Formula, Space group, System, Method, Remark, Result
ScInMnSe3, Cmcm, -, PBEsol, not the ground state, polycrystalline longitudinal sound velocity 3.265 km s⁻¹; transverse elastic wave velocity in the polycrystal 1.961 km s⁻¹; θ_D from elastic constants 228.9 K
BaAs3, P2_1/c, -, r2SCAN, -, mean atomic volume 29.2 Å³ per atom
TaFe, Pm-3m, "(110) surface plane, film thickness 6.4 Å", HISS, -, computed band gap 0.00 eV
Sr2TiTaO6, Fm-3m, "Sr_Ti^{×}, 40-atom host supercell", r2SCAN, -, mean radial displacement of the defect's first coordination shell (positive outward) 0.150 Å; maximum atomic displacement in the host lattice 0.150 Å
MoPt5, Cmmm, -, PBEsol, -, formation energy from the elements -0.22 eV/atom
LaPdGa, P-6m2, "Pt substituting for Pd, 8.33% Pt", r2SCAN, -, "unit cell dimension a 4.466 Å; lattice parameter c 3.998 Å; ⟨d_NN⟩ (dopant site, 3-fold coordination) 2.576 Å; ΔV_atom/V_atom 0.053 %"
WPt2, Immm, "(010) surface, 3.9 Å film", r²SCAN+SOC, -, density of electronic states g(E) within roughly 0.2 eV on either side of the Fermi level 1.109 states/eV per atom
Ti5Sn3, P6_3/mcm, "As_Sn, 1 out of 12", r²SCAN+SOC, -, density of electronic states g(E) within roughly 0.4 eV on either side of the Fermi level 0.822 states/eV per atom
Pd7Ag6, R-3m, "(10-11) surface, 8.8 Å film", PBEsol, -, work function φ 4.67 eV
Fr2MoCl6, Fm-3m, "neutral Mo vacancy, 36-atom cell", PBEsol, -, density of electronic states g(E) within roughly 0.4 eV on either side of the Fermi level 0.759 states/eV per atom; spin polarisation in the vicinity of the Fermi level 36.45 %; total spin moment m_s of the cell 2.015 μ_B; maximum local spin moment 0.561 μ_B
Sc2S2Te, Immm, "(010) surface plane, film thickness 12.6 Å", LDA, -, computed minimum vertical band gap 1.251 eV
LaAlGe2, P-3m1, -, PBEsol, -, density of electronic states g(E) within roughly 0.4 eV on either side of the Fermi level 0.363 states/eV per atom; shear modulus (VRH average) 28.27 GPa; E_Hill 75.12 GPa; single-crystal elastic constant C11 103.7 GPa; single-crystal elastic constant C12 66.81 GPa; single-crystal elastic constant C13 49.77 GPa